Calculated properties

When the interface between a-Si0.7Nb0.3O1.84N0.2 and 4H-SiC is calculated with dielectric-dependent PBE0 (remark: a learned potential made the glass), the calculated E_g of the dielectric is 5.916 eV.
When amorphous Ga0.6Be0.4O0.79N0.34 on GaN is calculated with dielectric-dependent PBE0 (remark: a learned potential made the glass), the calculated E_g of the dielectric is 4.435 eV.
We ran dielectric-dependent PBE0 on amorphous Ga0.6P0.4O1.9 on GaN (remark: a learned potential made the glass) and found that its calculated E_g of the dielectric is 7.233 eV.
We ran dielectric-dependent PBE0 on the interface between a-Ta0.7Sc0.3O2.2 and GaN (remark: a learned potential made the glass) and found that its calculated E_g of the dielectric is 5.829 eV.
We ran dielectric-dependent PBE0 on the interface between a-Sc0.8Dy0.2O0.91N0.39 and GaN (remark: a learned potential made the glass; 4f levels left out) and found that its calculated E_g of the dielectric is 3.837 eV.
We ran dielectric-dependent PBE0 on the interface between a-Si0.9B0.1O1.95 and monolayer WSe2 (remark: a learned potential made the glass; this method failed its lab check) and found that its calculated E_g of the dielectric is 10.020 eV.
We ran dielectric-dependent PBE0 on the interface between a-Hf0.8Sc0.2O1.9 and GaN (remark: a learned potential made the glass) and found that its calculated E_g of the dielectric is 6.233 eV.
We ran dielectric-dependent PBE0 on amorphous Zr0.6Nb0.4O2.2 on 4H-SiC (remark: a learned potential made the glass) and found that its calculated E_g of the dielectric is 5.253 eV.
We ran dielectric-dependent PBE0 on the interface between a-AlTaO4 and monolayer MoS2 (remark: a learned potential made the glass; this method failed its lab check) and found that its calculated E_g of the dielectric is 6.361 eV.
When the interface between a-Sn0.6Al0.4O1.8 and 4H-SiC is calculated with dielectric-dependent PBE0 (remark: a learned potential made the glass), the calculated E_g of the dielectric is 3.961 eV.
We ran dielectric-dependent PBE0 on the interface between a-Si0.9Al0.1O1.95 and Si (remark: a learned potential made the glass; this method failed its lab check) and found that its calculated E_g of the dielectric is 9.319 eV.
We ran dielectric-dependent PBE0 on amorphous Be0.6Ge0.4O1.2N0.13 on InAs (remark: a learned potential made the glass; this method failed its lab check) and found that its calculated E_g of the dielectric is 5.937 eV.
We ran dielectric-dependent PBE0 on amorphous Y0.6Ge0.4O1.7 on 4H-SiC (remark: a learned potential made the glass) and found that its calculated E_g of the dielectric is 5.757 eV.
When the interface between a-In0.8Mg0.2O1.4 and GaN is calculated with dielectric-dependent PBE0 (remark: a learned potential made the glass), the calculated E_g of the dielectric is 2.831 eV.
We ran dielectric-dependent PBE0 on amorphous Si0.7Hf0.3O2 on GaAs (remark: a learned potential made the glass; this method failed its lab check) and found that its calculated E_g of the dielectric is 8.446 eV.
When the interface between a-SiO1.45N0.36 and InGaSb2 is calculated with dielectric-dependent PBE0 (remark: a learned potential made the glass; this method failed its lab check), the calculated E_g of the dielectric is 7.395 eV.
We ran dielectric-dependent PBE0 on the interface between a-Zr0.7Er0.3O1.85 and 4H-SiC (remark: a learned potential made the glass; 4f levels left out) and found that its calculated E_g of the dielectric is 5.775 eV.
We ran dielectric-dependent PBE0 on the interface between a-Ta0.7Pr0.3O2.2 and GaN (remark: a learned potential made the glass; 4f levels left out) and found that its calculated E_g of the dielectric is 5.648 eV.
We ran dielectric-dependent PBE0 on the interface between a-Er0.6Nb0.4O1.9 and GaN (remark: a learned potential made the glass; 4f levels left out) and found that its calculated E_g of the dielectric is 5.370 eV.
When the interface between a-Sr0.8Hf0.2O1.2 and 4H-SiC is calculated with dielectric-dependent PBE0 (remark: a learned potential made the glass), the calculated E_g of the dielectric is 4.815 eV.
When the interface between a-Hf0.8Al0.2O1.9 and 4H-SiC is calculated with dielectric-dependent PBE0 (remark: a learned potential made the glass), the calculated E_g of the dielectric is 6.390 eV.
When the interface between a-Nb0.6Si0.4O2.3 and monolayer MoTe2 is calculated with dielectric-dependent PBE0 (remark: a learned potential made the glass; this method failed its lab check), the calculated E_g of the dielectric is 6.138 eV.
When the interface between a-Ba0.8Hf0.2O1.2 and 4H-SiC is calculated with dielectric-dependent PBE0 (remark: a learned potential made the glass), the calculated E_g of the dielectric is 4.222 eV.
When amorphous Al0.7Si0.3O1.2N0.3 on GaN is calculated with dielectric-dependent PBE0 (remark: a learned potential made the glass), the calculated E_g of the dielectric is 6.468 eV.
When the interface between a-SrO and SiGe is calculated with dielectric-dependent PBE0 (remark: a learned potential made the glass; this method failed its lab check), the calculated E_g of the dielectric is 4.125 eV.
We ran dielectric-dependent PBE0 on amorphous B0.7Ca0.3O1.35 on 4H-SiC (remark: a learned potential made the glass) and found that its calculated E_g of the dielectric is 8.288 eV.
We ran dielectric-dependent PBE0 on the interface between a-Zr0.6Al0.4O1.8 and Si (remark: a learned potential made the glass; this method failed its lab check) and found that its calculated E_g of the dielectric is 6.080 eV.
When the interface between a-Nd0.6Sc0.4O1.5 and GaN is calculated with dielectric-dependent PBE0 (remark: a learned potential made the glass; 4f levels left out), the calculated E_g of the dielectric is 5.310 eV.
When the interface between a-Sc2O3 and monolayer MoTe2 is calculated with dielectric-dependent PBE0 (remark: a learned potential made the glass; this method failed its lab check), the calculated E_g of the dielectric is 5.777 eV.
When the interface between a-Zn0.7Zr0.3O0.79N0.34 and GaN is calculated with dielectric-dependent PBE0 (remark: a learned potential made the glass), the calculated E_g of the dielectric is 3.132 eV.
We ran dielectric-dependent PBE0 on the interface between a-Sr0.8Mg0.2O and GaN (remark: a learned potential made the glass) and found that its calculated E_g of the dielectric is 4.582 eV.
When the interface between a-GeZnO3 and 4H-SiC is calculated with dielectric-dependent PBE0 (remark: a learned potential made the glass), the calculated E_g of the dielectric is 4.816 eV.